{"compound": "BaYCo₂O₅", "space_group": "P4/mmm, tetragonal", "method": "r2SCAN+U", "net moment [μB per atom]": 0.0}
{"compound": "Li₃MgNi₄O₈", "space_group": "P-1, triclinic", "method": "DFT-r2SCAN", "net moment [μB per atom]": 0.1}
{"compound": "Li2(H2PO4)2·H2O", "space_group": "P1", "method": "r2SCAN+D4", "net moment [μB per atom]": 0.0}
{"compound": "CsWCl₅", "space_group": "P4/m, tetragonal", "method": "r2SCAN+U", "density [g/cm³]": 3.54, "energy above competing phases [meV/atom]": 86}